Mg3ZnAl3 (P63/m), (10-11)-oriented surface, film thickness 7.7 Å
functional: PBEsol
mean density of states in a window of roughly ±0.2 eV centred on EF: 0.422 states/eV per atom

VRuO3 (P-1)
functional: r2SCAN
cell parameter a: 4.994 angstrom
unit-cell parameter b: 5.028 angstrom
lattice parameter c: 5.343 angstrom
density ρ: 6.553 g/cm3
mean distance to the closest neighbouring atom: 1.973 angstrom
min. internuclear distance: 1.949 angstrom

Ga3AlPAs3 (P3m1), S(P) defect, 1 out of 4
functional: GAM
calculated occupied-unoccupied gap: 0.000 eV

Li2NbO3 (C2/m), Mg(Li) defect (site 3 of 3), 1 out of 12
functional: r2SCAN+D3(BJ)-ATM
M_tot per cell: 1 Bohr magnetons
highest spin magnetic moment among all atomic sites: 0.266 Bohr magnetons

Ga7Al3 (C2/m)
functional: PBEsol
min. internuclear distance: 2.804 angstrom

BaPt2P2 (I4/mmm), neutral V(Ba) defect, supercell of 25 atoms
functional: LDA
mean density of states in a window of roughly ±0.4 eV centred on EF: 0.362 states/eV per atom

ScPt2Zn2Ga2 (R-3m), neutral Sc(Ga) defect, 28-atom host supercell, chemical potentials taken from the elemental phases
functional: PBEsol
ΔEf: -0.8 eV

Ti3Cu4Ge2 (P31m)
functional: PBEsol
mean density of states in a window of roughly ±0.4 eV centred on EF: 0.531 states/eV per atom

In4P3Sb (R3m), (11-20)-oriented surface, film thickness 10.7 Å
functional: HSE06
calculated minimum vertical band gap: 1.358 eV

Co2ZnAl3 (P4/mmm), (110)-oriented surface, film thickness 8.1 Å
functional: N12
total magnetic moment per atom: 0.1 μ_B/atom

CuAl5 (P-3m1), Au(Cu) defect, 1 out of 4
functional: MACE-MPA-0 (machine-learned potential)
substitution energy: -0.4 eV

Mg2HgZn2Se5 (I-4m2), P substituting for Se (next to 4 Mg), 1 in 25
functional: PBEsol
calculated largest energy gap near the Fermi level: 0.918 eV
calculated occupied-unoccupied gap: 0.000 eV

AuPSe4 (P-1)
functional: DD-r2SCANH
calculated largest energy gap near the Fermi level: 1.793 eV
calculated occupied-unoccupied gap: 1.793 eV

Fe6Co (R-3), (11-20)-oriented surface, film thickness 5.2 Å
functional: r2SCAN
E_vac − EF: 4.3 eV

RuPt (P4/nmm), (110)-oriented surface, film thickness 3.8 Å
functional: r2SCAN
mean density of states in a window of roughly ±0.2 eV centred on EF: 1.386 states/eV per atom

Ca2MgCoRh (C2/c)
functional: PBEsol+DMFT
largest local d moment surviving at long times in the paramagnet: 0.924 Bohr magnetons
maximum instantaneous local moment of a d shell: 1.493 Bohr magnetons
QP mass enhancement: 2.345